Within DFT-HSE06, triclinic BiO5SrV in P-1 is found to have a computed band gap of 4.0 eV.
monoclinic La3O3Sb in C2/m was studied in DFT-HSE06, where its net moment equals 0.0 μB/atom.